trigonal ZrMo3S7Te in P3m1, No. 156 was studied in DFT-LDA, where its average DOS within approximately ±0.4 eV of the Fermi level equals 0.178 states/eV per atom.
VCoGe in Pnma was studied in HSE06 hybrid DFT (remark: doubtful: the average over energy may be far from the value at the Fermi level itself, and can even change the other way), where its average DOS within approximately ±0.4 eV of the Fermi level equals 0.312 states/eV per atom.
Within rev-vdW-DF2, trigonal W2CrTe4Se2 in P3m1, No. 156 (alternating spin-up and spin-down (10-10) planes) is found to have an average DOS within approximately ±0.4 eV of the Fermi level of 0.367 states/eV per atom and a largest local magnetic moment (spin contribution) of 1.822 Bohr magnetons.
trigonal ZrTi4Se10 in P-3m1, No. 164 (2 GPa) was studied in GFN1-xTB (tight binding) (remark: doubtful: it relaxed to a cell whose proportions differ from the given one's by over 8%), where its average DOS within approximately ±0.4 eV of the Fermi level equals 1.720 states/eV per atom.
Within BEEF-vdW, AuCuSb in P213 is found to have an average DOS within approximately ±0.4 eV of the Fermi level of 0.446 states/eV per atom.
AgZr3C2 in P63/mmc was studied in r2SCAN meta-GGA, where its average DOS within approximately ±0.4 eV of the Fermi level equals 0.531 states/eV per atom.
monoclinic Hf3TaS2Te5Se in Pm, No. 6 (+1.5% (010) biaxial strain) was studied in r2SCAN meta-GGA, where its average DOS within approximately ±0.4 eV of the Fermi level equals 0.373 states/eV per atom.
hexagonal Cu9InSn2 in P-6m2, No. 187 was studied in r2SCAN meta-GGA, where its average DOS within approximately ±0.4 eV of the Fermi level equals 0.333 states/eV per atom.
Ta4Co7Ag in R-3m was studied in r²SCAN+rVV10, where its average DOS within approximately ±0.4 eV of the Fermi level equals 1.060 states/eV per atom, its near-E_F spin polarization equals -1.94 % and its largest local magnetic moment (spin contribution) equals 1.635 Bohr magnetons.
tetragonal La2RhPdB2N2 in P-4m2, No. 115 was studied in GGA-PBEsol (remark: doubtful: it relaxed to a cell whose proportions differ from the given one's by over 8%), where its average DOS within approximately ±0.4 eV of the Fermi level equals 0.305 states/eV per atom.
Zr2TiCo3Cu6 in Cmcm was studied in r2SCAN meta-GGA, where its average DOS within approximately ±0.4 eV of the Fermi level equals 0.362 states/eV per atom and its energy relative to the Fmmm ordering equals -2.028 meV per atom.
MgMnCu4Zn2 in P4/mmm (-1.5% biaxial strain in the (100) plane) was studied in r2SCAN meta-GGA, where its average DOS within approximately ±0.4 eV of the Fermi level equals 0.303 states/eV per atom and its largest local magnetic moment (spin contribution) equals 3.905 Bohr magnetons.